DFT results

1. Au4Ag2Cd2Sn [C2/m, no. 12]: BEEF-vdW (remark: doubtful: the cell and its end members may not have kept one structure) mixing energy relative to Au4Ag2Cd3 and Au4Ag2Sn3 in the C2/m structure 1.891 meV per atom